crystal; system; functional; remark; ΔE relative to the polar Pca2_1 film [meV per formula unit]
titanium-doped HfO2 in the polar Pca2_1 phase, Ti on 6.25% of cation sites; clamped to the polar phase's (001) plane at -2% biaxial strain, in its own lowest orientation, one quasi-random Hf30Ti2O64 cell; DFT (PBEsol); not checked against measurements; -20.6
HfO2 in the polar orthorhombic Pca2_1 phase; clamped to the polar phase's (011) plane at +3% biaxial strain, in its own lowest orientation; DFT (PBEsol); not checked against measurements; 0.0
P42/nmc-phase ZrO2 whose cation sites are 6.25% Al and whose O sites are 1.56% vacant, the vacancies compensating the dopant; clamped to the polar phase's (001) plane at 0% biaxial strain, in its own lowest orientation, one quasi-random Zr30Al2O63 cell; DFT (LDA); the same calculation in r2SCAN+rVV10 missed its lab check; -6.9
silicon-doped HfO2 in the polar Pca2_1 phase, Si on 6.25% of cation sites; clamped to the polar phase's (111) plane at 0% biaxial strain, in its own lowest orientation, one quasi-random Hf30Si2O64 cell; DFT (PBEsol); not checked against measurements; 0.0
Hf0.5Zr0.5O2 with the monoclinic P21/c structure, Ca acceptors on 3.12% of the cation sublattice, O-site vacancies (1.56%) providing charge compensation; clamped to the polar phase's (111) plane at +2% biaxial strain, in its own lowest orientation, one quasi-random Zr16Hf15CaO63 cell; HSE06 on r2SCAN+rVV10 geometries; not checked against measurements; -4.6
polar orthorhombic HfO2 (space group 29) with cation-site Sr at 3.12% and compensating O vacancies on 1.56% of the O sublattice; clamped to the polar phase's (111) plane at +3% biaxial strain, in its own lowest orientation, one quasi-random Hf31SrO63 cell; HSE06 on r2SCAN+rVV10 geometries; not checked against measurements; 0.0
P42/nmc-phase HfO2 whose cation sites are 3.12% Ba and whose O sites are 1.56% vacant, the vacancies compensating the dopant; clamped to the polar phase's (111) plane at 0% biaxial strain, in its own lowest orientation, one quasi-random Hf31BaO63 cell; DFT (LDA); "the same calculation in r2SCAN+rVV10 missed its lab check; the tetragonal cell is distorted, and is tetragonal only on average"; 37.3
polar orthorhombic (Pca21) ZrO2 with Ge on 6.25% of the cation sites; clamped to the polar phase's (111) plane at -2% biaxial strain, in its own lowest orientation, one quasi-random Zr30Ge2O64 cell; DFT (LDA); not checked against measurements; -0.4
P42/nmc-phase HfO2 whose cation sites are 3.12% Mg and whose O sites are 1.56% vacant, the vacancies compensating the dopant; clamped to the polar phase's (111) plane at +3% biaxial strain, in its own lowest orientation, one quasi-random Hf31MgO63 cell; HSE06 on r2SCAN+rVV10 geometries; "the same calculation in r2SCAN+rVV10 missed its lab check; the tetragonal cell is distorted, and is tetragonal only on average"; 3.0
titanium-doped ZrO2 in the polar Pca2_1 phase, Ti on 6.25% of cation sites; clamped to the polar phase's (111) plane at -3% biaxial strain, in its own lowest orientation, one quasi-random Zr30Ti2O64 cell; r2SCAN+rVV10; not checked against measurements; -0.8
vacancy-compensated Ba-doped ZrO2 in the antipolar Pbca structure, 3.12% Ba on cation sites, 1.56% V_O on O sites; clamped to the polar phase's (111) plane at +2% biaxial strain, in its own lowest orientation, one quasi-random Zr31BaO63 cell; HSE06 on r2SCAN+rVV10 geometries; not checked against measurements; 3.2
vacancy-compensated Al-doped Hf0.5Zr0.5O2 in the antipolar Pbca structure, 6.25% Al on cation sites, 1.56% V_O on O sites; clamped to the polar phase's (111) plane at +1% biaxial strain, in its own lowest orientation, one quasi-random Hf15Zr15Al2O63 cell; r2SCAN+rVV10; not checked against measurements; 0.3
vacancy-compensated Sc-doped ZrO2 in the antipolar Pbca structure, 6.25% Sc on cation sites, 1.56% V_O on O sites; clamped to the polar phase's (111) plane at +1% biaxial strain, in its own lowest orientation, one quasi-random Zr30Sc2O63 cell; DFT (LDA); not checked against measurements; -6.7
cerium-doped Hf0.5Zr0.5O2 in the polar Pca2_1 phase, Ce on 6.25% of cation sites; clamped to the polar phase's (001) plane at -2% biaxial strain, in its own lowest orientation, one quasi-random Hf15Zr15Ce2O64 cell; r2SCAN+rVV10; not checked against measurements; -23.8
polar orthorhombic HfO2 (space group 29) with cation-site Ca at 3.12% and compensating O vacancies on 1.56% of the O sublattice; clamped to the polar phase's (001) plane at +1% biaxial strain, in its own lowest orientation, one quasi-random Hf31CaO63 cell; DFT (LDA); not checked against measurements; -5.6
antipolar orthorhombic (Pbca) Hf0.5Zr0.5O2 with Ga on 6.25% of the cation sites and compensating vacancies on 1.56% of the O sites; clamped to the polar phase's (111) plane at +2% biaxial strain, in its own lowest orientation, one quasi-random Hf15Zr15Ga2O63 cell; r2SCAN+rVV10; not checked against measurements; 3.4
Hf0.5Zr0.5O2 in the antipolar orthorhombic phase, space group Pbca (No. 61); clamped to the polar phase's (111) plane at +3% biaxial strain, in its own lowest orientation, one quasi-random Hf16Zr16O64 cell; HSE06 on r2SCAN+rVV10 geometries; not checked against measurements; 10.7
titanium-doped Hf0.5Zr0.5O2 in the polar Pca2_1 phase, Ti on 6.25% of cation sites; clamped to the polar phase's (001) plane at -3% biaxial strain, in its own lowest orientation, one quasi-random Hf15Zr15Ti2O64 cell; DFT (PBEsol); not checked against measurements; -59.1
monoclinic (P21/c) Hf0.5Zr0.5O2 with Si on 6.25% of the cation sites; clamped to the polar phase's (111) plane at -1% biaxial strain, in its own lowest orientation, one quasi-random Hf15Zr15Si2O64 cell; r2SCAN+rVV10; "not checked against measurements; the monoclinic phase is strongly distorted"; -4.3
polar orthorhombic ZrO2 (space group 29) with cation-site Y at 6.25% and compensating O vacancies on 1.56% of the O sublattice; clamped to the polar phase's (111) plane at +1% biaxial strain, in its own lowest orientation, one quasi-random Zr30Y2O63 cell; r2SCAN+rVV10; not checked against measurements; 0.0
polar o-ZrO2 co-doped on the cation sublattice with Y (6.25%) and Nb (6.25%); clamped to the polar phase's (001) plane at -2% biaxial strain, in its own lowest orientation, one quasi-random Zr28Y2Nb2O64 cell; DFT (r2SCAN); not checked against measurements; -20.7
monoclinic (P21/c) ZrO2 with Ce on 6.25% of the cation sites; clamped to the polar phase's (001) plane at 0% biaxial strain, in its own lowest orientation, one quasi-random Zr30Ce2O64 cell; DFT (LDA); not checked against measurements; -20.8
monoclinic (P21/c) ZrO2 with Ca on 3.12% of the cation sites and compensating vacancies on 1.56% of the O sites; clamped to the polar phase's (001) plane at +2% biaxial strain, in its own lowest orientation, one quasi-random Zr31CaO63 cell; DFT (PBEsol); not checked against measurements; -76.5
ZrO2 in the polar orthorhombic Pca2_1 phase; clamped to the polar phase's (111) plane at +1% biaxial strain, in its own lowest orientation; HSE06 on r2SCAN+rVV10 geometries; not checked against measurements; 0.0
polar orthorhombic Hf0.5Zr0.5O2 (space group 29) with cation-site Sc at 6.25% and compensating O vacancies on 1.56% of the O sublattice; clamped to the polar phase's (111) plane at +2% biaxial strain, in its own lowest orientation, one quasi-random Hf15Zr15Sc2O63 cell; DFT (LDA); not checked against measurements; 0.0
vacancy-compensated Gd-doped ZrO2 in the antipolar Pbca structure, 6.25% Gd on cation sites, 1.56% V_O on O sites; clamped to the polar phase's (001) plane at -3% biaxial strain, in its own lowest orientation, one quasi-random Zr30Gd2O63 cell; HSE06 on r2SCAN+rVV10 geometries; not checked against measurements; -67.2
polar orthorhombic (Pca21) Hf0.5Zr0.5O2 with Y on 6.25% of the cation sites and compensating vacancies on 1.56% of the O sites; clamped to the polar phase's (111) plane at -3% biaxial strain, in its own lowest orientation, one quasi-random Hf15Zr15Y2O63 cell; DFT (PBEsol); not checked against measurements; -1.2
P42/nmc-phase ZrO2 whose cation sites are 3.12% Mg and whose O sites are 1.56% vacant, the vacancies compensating the dopant; clamped to the polar phase's (001) plane at -1% biaxial strain, in its own lowest orientation, one quasi-random Zr31MgO63 cell; DFT (LDA); the same calculation in r2SCAN+rVV10 missed its lab check; -1.9
vacancy-compensated La-doped Hf0.5Zr0.5O2 in the antipolar Pbca structure, 6.25% La on cation sites, 1.56% V_O on O sites; clamped to the polar phase's (111) plane at 0% biaxial strain, in its own lowest orientation, one quasi-random Hf15Zr15La2O63 cell; r2SCAN+rVV10; not checked against measurements; -10.2
polar orthorhombic (Pca21) HfO2 with Al on 6.25% of the cation sites and compensating vacancies on 1.56% of the O sites; clamped to the polar phase's (001) plane at +1% biaxial strain, in its own lowest orientation, one quasi-random Hf30Al2O63 cell; HSE06 on r2SCAN+rVV10 geometries; not checked against measurements; -2.5
polar orthorhombic (Pca21) Hf0.5Zr0.5O2 with Gd on 6.25% of the cation sites and compensating vacancies on 1.56% of the O sites; clamped to the polar phase's (111) plane at -1% biaxial strain, in its own lowest orientation, one quasi-random Hf15Zr15Gd2O63 cell; HSE06 on r2SCAN+rVV10 geometries; not checked against measurements; 0.0
vacancy-compensated Mg-doped Hf0.5Zr0.5O2 in the antipolar Pbca structure, 3.12% Mg on cation sites, 1.56% V_O on O sites; clamped to the polar phase's (111) plane at +3% biaxial strain, in its own lowest orientation, one quasi-random Zr16Hf15MgO63 cell; HSE06 on r2SCAN+rVV10 geometries; not checked against measurements; 12.3